First-principles data

HSE06 run on KLaMo2O8 (space group C2/c) finished: net magnetic moment μ = 0.00 Bohr magnetons per atom